First-principles data

[LDA] GePtSiTi (space group P4mm): N(E) within ~0.2 eV of EF = 0.720 states/eV per atom, mean Fermi velocity ⟨vF⟩ = 3.949 10⁵ m/s, Hill shear modulus = 49.57 GPa, Young's modulus E in the Hill approximation = 135.1 GPa, single-crystal elastic constant C11 = 175.7 GPa, single-crystal elastic constant C12 = 159.7 GPa
[PBEsol] α-trilithium antimonide, under biaxial strain of +2.4% in the (0001) plane: energy relative to the unstrained structure = 5.468 meV/atom, average in-plane stress (tensile positive) = 1.976 GPa